DFT results

- wurtzite InN (P63mc), Zr on In's site, charge +1: DFT (r2SCAN) Zr–N distance to the 4 nearest N neighbors 2.09 Å, k<sub>stretch</sub>(Zr–N) for the 4 nearest N atoms 10.4 eV/Å²